Simulation summary

Compound & Space group & Theory & Remark & ΔHf [eV/atom] \\
\hline
Ba₃Ti₂SnO₉ & Cmm2 & DFT-r2SCAN & - & -3.14 \\
Ti2PdNiSi4 & Pm & DFT-r2SCAN & - & -0.43 \\
Fe₄B₆O₁₅ & R3 & PBE+U & - & -2.36 \\
ordered Ta₀.₅Nb₀.₅O₂ & P4̄2₁m & DFT-PBEsol & doubtful: it includes the strain energy of another functional's geometry & -2.67 \\
NbSeTe & P3m1 & PBE+D3(BJ) & - & -0.63 \\
CdMgBr₂I₂ & Pmm2 & PBE+D3(BJ) & - & -1.18 \\
ScAl₆C₂Te₂ & Pm & DFT (LDA) & doubtful: it includes the strain energy of another functional's geometry & -0.02 \\
Hf₂GeSiO₈ & Cmm2 & DFT (LDA) & doubtful: it includes the strain energy of another functional's geometry & -3.07 \\